Calculated properties

## Si7CGe6 (Cm)
revPBE results
remark: doubtful: it includes the strain energy of another functional's geometry
formation energy: 0.15 eV atom⁻¹

## zinc telluride (#216)
GGA-PBEsol results
remark: doubtful: it includes the strain energy of another functional's geometry
formation energy: -0.39 eV atom⁻¹
experiment: formation enthalpy = -117.57 kJ/mol

## Al$_2$NP (#156), (11$\bar{2}$0) face, d$_{slab}$ = 15.7 Å
GGA-PBE results
surface energy γ: 0.07 J m-2

## Hf$_2$S$_3$Te$_3$, 2D sheet, biaxially strained in-plane by +1%
r²SCAN results
remark: doubtful
WF: 4.89 eV

## MoN (P63/mmc), neutral Mo vacancy (site 1 of 2), 32-atom cell
r²SCAN results
near-Fermi-level density of states (DOS, window half-width ≈ 0.4 eV): 0.350 states/eV per atom

## GeSi$_8$Sn$_3$ (#1)
GGA-PBE results
calculated energy gap: 0.38 eV

## Bi$_4$GeSe$_8$Sn (#8), 2D sheet, 1L
PBE+D3(BJ) results
remark: doubtful
WF: 5.57 eV

## As$_2$SrZn$_2$ (#164), (11$\bar{2}$0) face, d$_{slab}$ = 4.3 Å
GGA-PBE results
electron affinity: 2.89 eV

## GeO$_4$Si (#65), (010) face, d$_{slab}$ = 15.3 Å
rSCAN results
VBM depth below vacuum: 8.09 eV

## MgInAlO4 (R3m), neutral O vacancy (next to 3 In and 1 Mg), 28-atom cell
GGA-PBEsol results
average nearest-neighbor outward relaxation at the defect site: -0.027 Å
maximum host-atom displacement: 0.055 Å

## Mn3Ir (P63/mmc), (0001) surface, 6.0 Å film
GGA-PBE results
remark: doubtful
WF: 4.77 eV

## HfMoN$_2$ (#187)
PET-OMAD-S (machine-learned potential) results
Hill shear modulus: 125.2 GPa
E$_{VRH}$: 327.5 GPa
elastic tensor component C$_{11}$: 439.1 GPa
elastic tensor component C$_{12}$: 194.9 GPa
elastic tensor component C$_{13}$: 209.4 GPa
elastic tensor component C$_{33}$: 459.1 GPa

## ZrTa4C5 (R-3m), neutral Zr-on-Ta antisite (site 2 of 2), 40-atom cell
GGA-PBEsol results
near-Fermi-level density of states (DOS, window half-width ≈ 0.4 eV): 0.289 states/eV per atom

## Pt2GeSi (Pmc21), (010) surface, 18.3 Å film
GGA-PBE results
surface energy γ: 1.58 J m-2

## Cd$_5$MgO$_6$ (#5)
GGA-PBEsol results
average distance between Cd and its 4 nearest neighbours: 2.197 Å

## Cd$_3$STe$_3$Zn (#160)
r²SCAN results
highest Γ-point phonon frequency of the simulation cell: 249.1 cm^-1
mixing energy relative to Cd$_3$ZnTe$_4$ and Cd$_3$ZnS$_4$ in the P$\bar{4}$3m structure: 30.54 meV/atom

## lithium chloride (#71), S substitutional on Cl (S$_{Cl}$), +1.5% biaxial strain in the (110) plane, 1/27 doping
r²SCAN+rVV10 results
total magnetic moment per cell: 1 μB
largest single-site spin moment (m$_{max}$): 0.563 μB

## zinc tin nitride (#29), (100) face, d$_{slab}$ = 14.8 Å
PBE+D3(BJ) results
remark: doubtful: the gap is so narrow that the bands may be crossed or inverted
calculated E$_g$ (direct): 0.193 eV

## Al$_2$AsGa$_2$P$_3$ (#8), (010) face, d$_{slab}$ = 5.9 Å
HSE06@PBE results
calculated energy gap: 1.16 eV

## wurtzite silicon carbide, (10$\bar{1}$0) face, hydrogen-terminated film, 8.0 Å thick
LDA results
electron affinity: 2.03 eV

## CsI$_2$Rb (#166), neutral vacant Rb site (Va$_{Rb}$), relative to the pure elements, supercell of 28 atoms
SevenNet-0 (machine-learned potential) results
defect formation energy: 2.38 eV

## AlAs$_3$Ga$_2$ (#156), (11$\bar{2}$0) face, d$_{slab}$ = 10.1 Å
PBE+D3 results
VBM depth below vacuum: 5.06 eV

## EuGe2-type strontium digermanide, (11$\bar{2}$0) face, d$_{slab}$ = 10.3 Å
GGA-PBEsol results
WF: 3.67 eV

## PdPtSi$_2$ (#31), (100) face, d$_{slab}$ = 5.3 Å
GGA-PBE results
near-Fermi-level density of states (DOS, window half-width ≈ 0.2 eV): 0.393 states/eV per atom

## Ga$_3$InSe$_4$ (#11), 2D sheet, 1L
r²SCAN+D3(BJ) results
average nearest-neighbor distance: 2.474 Å
thickness d from the bottommost to the topmost atom: 5.040 Å
lattice parameter a: 3.813 Å
b-axis length: 6.619 Å

## Ga3AlN4 (Cm)
r²SCAN results
average electron effective mass: 0.22 m0

## GaIn$_3$O$_6$ (#146), neutral vacant Ga site (Va$_{Ga}$), periodic cell with 40 atoms
GGA-PBE results
total magnetic moment per cell: 2.999 μB
largest single-site spin moment (m$_{max}$): 0.330 μB

## In$_4$P$_3$Sb (#215)
PET-MAD-S 1.6 (machine-learned potential) results
polycrystalline longitudinal elastic wave velocity v$_l$: 4.324 km/s
transverse sound velocity v$_t$ of the polycrystalline aggregate: 2.300 km/s
elastic Debye temperature θ$_D$: 252.5 K

## Ga$_2$LiSc$_2$ (#127)
GGA-PBE results
bulk modulus B: 61 GPa

## Cd$_2$SSe$_2$Zn (#119), (100) face, d$_{slab}$ = 10.5 Å
GGA-PBE results
electron affinity: 4.33 eV

## anticotunnite sodium sulfide, neutral vacant Na site (Va$_{Na}$) (3-fold site), 24-atom simulation cell, S-rich chemical potentials
MACE-MPA-0 (machine-learned potential) results
defect formation energy: 0.36 eV

## germanium (#194), (0001) face, d$_{slab}$ = 12.0 Å
GGA-PBEsol results
remark: doubtful
surface energy γ: 0.51 J m-2
experiment: Ge (Fd-3m): surface energy = 1.06 J/m² ({111} implied)